Simulation summary

| compound | space group | method | remark | formation energy [eV/atom] |
|---|---|---|---|---|
| Sn2Cd2MgSe5 | R-3m, #166 | r2SCAN | - | -0.70 |
| NiCaPH | P63mc, #186 | PBEsol | - | -0.64 |
| Mo3NbS7Se | P3m1, #156 | r2SCAN | doubtful: it includes the strain energy of another functional's geometry | -1.01 |
| RbIn2TlSe4 | P-6m2 | PBEsol | - | -0.66 |